At the RPBE on rescaled r²SCAN geometries level, cleavage along a (111) plane doped with Zn at Rh sites in cubic Rh (Fm-3m) (4.0 Zn per nm² or 1 per 4 primitive cells of the plane, neutral cell, cut between atomic planes 2.19 Å apart) (remark: the same calculation in r2SCAN missed its lab check; may be of another magnetic state) shows a change in relaxed ideal work of fracture per Zn atom (energy at the new surface minus that in the bulk, negative if embrittling) of -0.38 eV and a relative shift of the relaxed separation work from the pure-crystal value of -6.4 %.